Simulation summary

Within LAK on r2SCAN geometries, an In atom (bonded to 5 O; to 6 O without the defect; 2.42 Å from the defect) at an O vacancy (charge +2; the missing O was bonded to 3 In and 1 Ga; nearest metals Ga at 2.1 Å, In at 2.4 Å, In at 2.4 Å, In at 2.6 Å and In at 3.1 Å) in low-density a-InGaZnO4 (ρ = 5.53 g/cm³) (remark: such values missed their lab check, which had only other elements; a learned potential made the glass) is found to have a quadrupole coupling C_Q of ¹¹⁵In of 188 MHz.